DFT results

1. TaSi5C3Ge3 in P3m1: GGA-PBE mass per unit volume 4.940 g/cm3, mean nearest-neighbor separation 2.075 Å, a 3.488 Å, unit-cell parameter c 18.35 Å, average distance from the Ta site to its 3 nearest neighbors 2.123 Å
2. half-Heusler ErNiSb in F-43m: GGA-PBEsol magnetization M 0.9 μ_B/atom
3. Sr2TiMnO6 in P4/mmm, P4/mmm configuration, 33% heteroatomic pairs: GGA-PBE (remark: doubtful: it includes the strain energy of another functional's geometry) energy relative to the Fm-3m ordering 24.55 meV/atom
4. Si3C5 in P-43m: GFN1-xTB (tight binding) theoretical smallest valence-to-conduction band gap at the same k-point 1.980 eV
5. ordered NiGe0.25Si0.75 in R3: GGA-PBEsol (remark: doubtful: it includes the strain energy of another functional's geometry) E_f -0.4 eV/atom
6. WSe2 (tungsten(IV) selenide), isolated sheet: HSE06@PBE theoretical band gap 2.0 eV
7. CoNi3Si4 in Pmc21, +2.4% biaxial strain parallel to (001): GGA-PBE D(E) averaged from about 0.4 eV below to about 0.4 eV above E_F 0.321 states/eV per atom, strain energy E_s 8.745 meV/atom, mean in-plane normal stress in the tension-positive convention 4.947 GPa
8. ordered AlP0.5As0.5 in Cm: PET-OMat-S (machine-learned potential) bulk elastic modulus 74 GPa
9. cubic perovskite PbMoO3 in Pm-3m: PBEsol+U volume 13 Å^3/atom
10. perovskite potassium metatantalate, +0.8% biaxial strain parallel to (111): GW (G0W0 from LDA) theoretical band gap 3.5 eV [observed: unstrained KTaO3 (perovskite, Pm-3m): band gap = 3.5 eV]
11. PtCu4 in R-3m: EAM (force field) volume 12 Å^3/atom
12. Sr2ZrRuO6 in P4/mmm: MACE-MPA-0 (machine-learned potential) (remark: not the ground state) volume 14 Å^3/atom
13. cubic perovskite rubidium germanium triiodide, pressure: 2 GPa: HSE06@PBE theoretical smallest valence-to-conduction band gap at the same k-point 0.770 eV
14. Mn3CoNi4 in Cmmm, +0.8% biaxial strain parallel to (001): MEAM (force field) (remark: doubtful: it relaxed to a cell whose proportions differ from the given one's by over 8%) volume 12 Å^3/atom
15. SnGe9 in R3m, -3.6% uniaxial strain along [1-100]: AM05 (remark: doubtful: the k-mesh, or the interpolation on it, may be too coarse) D(E) averaged from about 0.2 eV below to about 0.2 eV above E_F 0.055 states/eV per atom
16. ScIn2GaN4 in Cmmm, -1.2% biaxial strain in the (001) plane: GGA-PBE a 6.382 Å, lattice constant b 12.78 Å, unit-cell parameter c 4.653 Å, mass per unit volume 7.009 g/cm3, mean nearest-neighbor separation 2.215 Å, minimum first-shell coordination distance d_min of In 2.252 Å